DFT results

the aqueous cleavage of the In-O bond of In(OH)2(H2O)-OSn(OH)3 (a cluster model of an oxide of In, Ga, Zn or Sn, such as IGZO or ITO) by acid hydrolysis with H3O⁺, 3 further explicit waters, etchant at 1 mol/L, hydrolysis by PBE0-D3(BJ)/SMD//B3LYP-D4 (remark: this method missed its lab check; the metal has fewer neighbors than in many solids, so may react far more easily than its film; the metal may hold too few waters; ωB97M-V's barriers on metals are below measured ones; forms with a further bridge, which can be much lower, were left out) -> Gibbs free energy of activation ΔG‡ at 25 °C for the greatest climb from the reactants or any previously reached minimum 45.2 kJ/mol, log₁₀(k_TST/s⁻¹) per bond (25 °C, [etchant] = 1 M) 4.9
HF/H₃O⁺ pathway for Si–O cleavage of the SiO_xN_y model cluster Si(OSiH₃)₂(NH₂)-OSiH₃ in water, 3 more waters included explicitly, 1 mol dm⁻³ etchant with its components already associated, proceeds associatively by LC-ωPBE-D3(BJ)/SMD//B3LYP-D4 (remark: this method missed its lab check; probably overstates the barrier, as another protonated group would leave first) -> Gibbs free energy of activation ΔG‡ at 25 °C for the greatest climb from the reactants or any previously reached minimum 40.6 kJ/mol, log10(k_Eyring/s⁻¹) per bond at 25 °C with 1 mol/L pre-associated etchant 5.7
wet-etch step in which aqueous OH⁻ breaks the Ge-H bond of SiGe (modeled as the cluster GeH(SiH₃)(OH)-H), 1 M etchant, 3 more waters treated explicitly, associative channel, distinct from the lowest-lying path found by ωB97M-V/C-PCM//B3LYP-D4 (remark: this method missed its lab check; ωB97M-V's barriers for Ge and SiGe are far above those from measured etch rates) -> Gibbs free energy of activation ΔG‡ at 25 °C for the greatest climb from the reactants or any previously reached minimum 103.8 kJ/mol
aqueous reaction of water with the SiGe model cluster GeHF₂-SiH₃ that breaks the Ge–Si bond, alt. to lowest path found, associative mechanism, pure H₂O, 3 additional explicit H₂O by ωB97M-V/SMD//B3LYP-D4 (remark: this method missed its lab check; rough, as a constrained structure stands in for a saddle; ωB97M-V's barriers for Ge and SiGe are far above those from measured etch rates) -> Gibbs free energy of activation ΔG‡ at 25 °C for the greatest climb from the reactants or any previously reached minimum 175.3 kJ/mol
B–O bond scission by HCl(aq) in the B(OH)₂-OSi(OH)₃ cluster model of borosilicate glass, 3 more waters included explicitly, 1 mol dm⁻³ etchant with its components already associated, proceeds associatively by ωB97M-V/C-PCM//B3LYP-D4 (remark: this method missed its lab check) -> Gibbs free energy of activation ΔG‡ at 25 °C for the greatest climb from the reactants or any previously reached minimum 88.1 kJ/mol, log10(k_Eyring/s⁻¹) per bond at 25 °C with 1 mol/L pre-associated etchant -2.6
the aqueous oxidation of the Si-Ge bond of Si(GeH3)(OH)2-GeH3 (a cluster model of SiGe) by H2O2 with NH3, 3 further explicit waters, etchant at 1 mol/L, its parts already together, multistep oxidation by r2SCAN-D4/SMD//B3LYP-D4 (remark: this method missed its lab check; ωB97M-V's barriers for Ge and SiGe are far above those from measured etch rates) -> Gibbs free energy of activation ΔG‡ at 25 °C for the greatest climb from the reactants or any previously reached minimum 32.9 kJ/mol, log10(k_Eyring/s⁻¹) per bond at 25 °C with 1 mol/L pre-associated etchant 7.0
OH⁻-mediated Ge–Si bond scission in the SiGe model cluster Ge(SiH₃)₂(OH)-SiH₃ in water, 1 M etchant, 3 more waters treated explicitly, associative channel, distinct from the lowest-lying path found by ωB97M-V/SMD//B3LYP-D4 (remark: this method missed its lab check; rough, as a constrained structure stands in for a saddle; ωB97M-V's barriers for Ge and SiGe are far above those from measured etch rates) -> Gibbs free energy of activation ΔG‡ at 25 °C for the greatest climb from the reactants or any previously reached minimum 87.4 kJ/mol
aqueous-phase attack of the OH⁻ ion that cleaves the Si–N bond of Si(NH₂)₂(OH)-N(SiH₃)₂ (a cluster representing silicon nitride), plus 3 explicit H2O, etchant conc. 1 M, proceeding associatively by r2SCAN-D4/SMD//B3LYP-D4 (remark: this method missed its lab check; ωB97M-V's Si-N barriers are far below those from measured etch rates) -> Gibbs free energy of activation ΔG‡ at 25 °C for the greatest climb from the reactants or any previously reached minimum 60.3 kJ/mol, log₁₀(k_TST/s⁻¹) per bond (25 °C, [etchant] = 1 M) 2.2
the aqueous cleavage of the Si-N bond of Si(OH)3-NH2 (a cluster model of silicon nitride) by HF2⁻, 3 further explicit waters, etchant at 1 mol/L, associative path by r2SCAN-D4/SMD//B3LYP-D4 (remark: this method missed its lab check; ωB97M-V's Si-N barriers are far below those from measured etch rates) -> Gibbs free energy of activation ΔG‡ at 25 °C for the greatest climb from the reactants or any previously reached minimum 21.4 kJ/mol, log₁₀(k_TST/s⁻¹) per bond (25 °C, [etchant] = 1 M) 9.1
aqueous Ge–Ge bond scission in the Ge model cluster Ge(GeH₃)(OH)₂–GeH₃ by H₃PO₄, explicit solvation by 3 further H2O, 1 mol dm⁻³ etchant, direct mechanism involving no adduct, as an alternative to the lowest route found by PBE0-D3(BJ)/SMD//B3LYP-D4 (remark: this method missed its lab check; ωB97M-V's barriers for Ge and SiGe are far above those from measured etch rates) -> Gibbs free energy of activation ΔG‡ at 25 °C for the greatest climb from the reactants or any previously reached minimum 138.5 kJ/mol
H₃PO₄-induced splitting of the Si–N bond in a water-solvated silicon nitride cluster (Si(NHSiH₃)₂(NH₂)-NH₂), 1 M etchant, 3 more waters treated explicitly, associative channel, distinct from the lowest-lying path found by ωB97M-V/SMD//B3LYP-D4 (remark: this method missed its lab check; rough, as a constrained structure stands in for a saddle; ωB97M-V's Si-N barriers are far below those from measured etch rates) -> Gibbs free energy of activation ΔG‡ at 25 °C for the greatest climb from the reactants or any previously reached minimum 23.9 kJ/mol
wet-etch step in which aqueous OH⁻ cleaves the Ge-H bond of the Ge cluster model GeH(GeH₃)F-H, 1 M etchant, 3 more waters treated explicitly, associative channel, distinct from the lowest-lying path found by ωB97M-V/C-PCM//B3LYP-D4 (remark: this method missed its lab check; rough, as a constrained structure stands in for a saddle; ωB97M-V's barriers for Ge and SiGe are far above those from measured etch rates) -> Gibbs free energy of activation ΔG‡ at 25 °C for the greatest climb from the reactants or any previously reached minimum 104.8 kJ/mol
aqueous-phase NH₃ attack on a GeH(GeH₃)₂–H cluster representing germanium with cleavage of the Ge–H bond, explicit solvation by 3 further H2O, 1 mol dm⁻³ etchant, direct mechanism involving no adduct, as an alternative to the lowest route found by PBE0-D3(BJ)/SMD//B3LYP-D4 (remark: this method missed its lab check; ωB97M-V's barriers for Ge and SiGe are far above those from measured etch rates) -> Gibbs free energy of activation ΔG‡ at 25 °C for the greatest climb from the reactants or any previously reached minimum 165.1 kJ/mol
the aqueous oxidation of the Ge-Ge bond of GeH(GeH3)2-GeH3 (a cluster model of germanium) by HO2⁻, 3 further explicit waters, etchant at 1 mol/L, one-step oxidation by PBE0-D3(BJ)/SMD//B3LYP-D4 (remark: this method missed its lab check; ωB97M-V's barriers for Ge and SiGe are far above those from measured etch rates) -> Gibbs free energy of activation ΔG‡ at 25 °C for the greatest climb from the reactants or any previously reached minimum 109.8 kJ/mol, log₁₀(k_TST/s⁻¹) per bond (25 °C, [etchant] = 1 M) -6.4
HCl attack on an InCl₂(H₂O)-SbH₂ cluster representing InSb with In–Sb bond rupture in aqueous medium, pathway with the new ligand coordinating to the metal first, 3 additional explicit waters, preformed etchant complex at 1 mol/L by ωB97M-V/C-PCM//B3LYP-D4 (remark: this method missed its lab check; the metal has fewer neighbors than in many solids, so may react far more easily than its film; the metal may hold too few waters; ωB97M-V's barriers on metals are below measured ones) -> Gibbs free energy of activation ΔG‡ at 25 °C for the greatest climb from the reactants or any previously reached minimum 94.5 kJ/mol, log10(k_Eyring/s⁻¹) per bond at 25 °C with 1 mol/L pre-associated etchant -3.8
H₃PO₄-assisted hydrolysis of the Si–N bond of Si(NH₂)₂-NH in the Si(NH₂)₂NH(SiH₂NH) ring (a silicon nitride cluster model) in aqueous solution, plus 3 explicit H2O, etchant conc. 1 M, proceeding associatively by ωB97M-V/C-PCM//B3LYP-D4 (remark: this method missed its lab check; probably overstates the barrier, as another protonated group would leave first; another path, with a much lower barrier, may be taken instead; ωB97M-V's Si-N barriers are far below those from measured etch rates) -> Gibbs free energy of activation ΔG‡ at 25 °C for the greatest climb from the reactants or any previously reached minimum 98.8 kJ/mol, log₁₀(k_TST/s⁻¹) per bond (25 °C, [etchant] = 1 M) -4.5
Si–O bond cleavage by HF in the low-k organosilicate cluster model Si(CH₃)₂(OH)-OSiH₃ in aqueous solution, plus 3 explicit H2O, etchant conc. 1 M, proceeding associatively by r2SCAN-D4/SMD//B3LYP-D4 (remark: this method missed its lab check) -> Gibbs free energy of activation ΔG‡ at 25 °C for the greatest climb from the reactants or any previously reached minimum 73.8 kJ/mol, log₁₀(k_TST/s⁻¹) per bond (25 °C, [etchant] = 1 M) -0.1
Si-N bond-breaking reaction in wet etching of silicon nitride by aqueous HF plus H₃O⁺ (cluster model Si(OH)₃-NHSi(OH)₃), 3 more waters included explicitly, 1 mol dm⁻³ etchant with its components already associated, proceeds associatively by LC-ωPBE-D3(BJ)/SMD//B3LYP-D4 (remark: this method missed its lab check; ωB97M-V's Si-N barriers are far below those from measured etch rates) -> Gibbs free energy of activation ΔG‡ at 25 °C for the greatest climb from the reactants or any previously reached minimum 31.2 kJ/mol, log10(k_Eyring/s⁻¹) per bond at 25 °C with 1 mol/L pre-associated etchant 7.3
wet-etch reaction in which liquid water breaks the Si-Si bond of silicon modeled as a SiH₂(OH)-SiH₂F cluster, extra explicit H2O: 3, medium: pure water, mechanism: associative by PBE0-D3(BJ)/SMD//B3LYP-D4 (remark: this method missed its lab check) -> Gibbs free energy of activation ΔG‡ at 25 °C for the greatest climb from the reactants or any previously reached minimum 100.6 kJ/mol, per-bond log10 TST rate (rate in s⁻¹) in water alone at T = 25 °C -4.8
wet-etch reaction in which liquid water breaks the Si-Si bond of silicon modeled as a Si(OH)₃-SiH₃ cluster, extra explicit H2O: 4, medium: pure water, mechanism: associative by LC-ωPBE-D3(BJ)/SMD//B3LYP-D4 (remark: this method missed its lab check) -> Gibbs free energy of activation ΔG‡ at 25 °C for the greatest climb from the reactants or any previously reached minimum 106.7 kJ/mol, per-bond log10 TST rate (rate in s⁻¹) in water alone at T = 25 °C -5.9
aqueous-phase Si–N bond scission by F⁻/NH₄⁺ in the SiN_x model cluster Si(NHSiH₃)₂F-NHSiH₃, 3 more waters included explicitly, 1 mol dm⁻³ etchant with its components already associated, proceeds associatively by PBE0-D3(BJ)/SMD//B3LYP-D4 (remark: this method missed its lab check; ωB97M-V's Si-N barriers are far below those from measured etch rates) -> Gibbs free energy of activation ΔG‡ at 25 °C for the greatest climb from the reactants or any previously reached minimum 48.0 kJ/mol, log10(k_Eyring/s⁻¹) per bond at 25 °C with 1 mol/L pre-associated etchant 4.4
H₂PO₄⁻-mediated Si–O bond scission in the SiO₂ model cluster Si(OSiH₃)₂F-OSiH₃ in water, 1 M etchant, 3 more waters treated explicitly, associative channel, distinct from the lowest-lying path found by ωB97M-V/SMD//B3LYP-D4 (remark: this method missed its lab check) -> Gibbs free energy of activation ΔG‡ at 25 °C for the greatest climb from the reactants or any previously reached minimum 51.9 kJ/mol
the aqueous oxidation of the Ge-H bond of GeH(GeH3)F-H (a cluster model of germanium) by peracetic acid, 3 further explicit waters, etchant at 1 mol/L, multistep oxidation by PBE0-D3(BJ)/SMD//B3LYP-D4 (remark: this method missed its lab check; B3LYP-D4 and ωB97M-V disagree, so the saddle may be misplaced; ωB97M-V's barriers for Ge and SiGe are far above those from measured etch rates) -> Gibbs free energy of activation ΔG‡ at 25 °C for the greatest climb from the reactants or any previously reached minimum 105.5 kJ/mol, log₁₀(k_TST/s⁻¹) per bond (25 °C, [etchant] = 1 M) -5.7
aqueous reaction of water with the SiO₂ model cluster Si(OSiH₃)₂Cl-OSiH₃ that breaks the Si–O bond, extra explicit H2O: 3, medium: pure water, mechanism: associative by ωB97M-V/SMD//B3LYP-D4 (remark: this method missed its lab check) -> Gibbs free energy of activation ΔG‡ at 25 °C for the greatest climb from the reactants or any previously reached minimum 67.0 kJ/mol, per-bond log10 TST rate (rate in s⁻¹) in water alone at T = 25 °C 1.1